Calculated properties

DFT (PBEsol) gives MoGeSi [C2/c] an isotropic aggregate V_P of 6.517 km/s, a speed of sound (shear waves, polycrystal) of 3.618 km/s and a θ_D^el of 497.1 K.